formula; system; theory; remark; result
Ru(0001), with a quarter layer of O in hcp hollows (2×2); "surface Ru atom (bonded to 9 Ru, and to Cl of the adsorbate; 1.2 Å below the adsorbate-free surface's top heavy atom; one of 2 alike) beside intact adsorbed HfCl4, coverage 0.99 per nm²"; PBEsol ΔSCF on r2SCAN+rVV10 geometries; its lab check passed, but had no case like this; "Ru 3d5/2 core-level binding energy relative to EF (calibrated against one experimental peak) 279.74 eV; binding energy offset of the ruthenium 3d5/2 photoemission peak from the substrate's own peak -0.25 eV"
clean RuAl(110) surface; "surface Ru atom (bonded to 6 Al and 4 Ru, and to O and Mo of the adsorbate; level with the adsorbate-free surface's top heavy atom) beside intact adsorbed MoO2Cl2, θ = 1.00 nm⁻²"; PBEsol ΔSCF on r2SCAN+rVV10 geometries; "its lab check passed, but had no case like this; partly dissociated, with a bond stretched by over 18%; its calibration, in a metal, may not carry over; at best metastable, as a reacted form is lower"; Ru 3d5/2 core-level binding energy relative to EF (calibrated against one experimental peak) 279.20 eV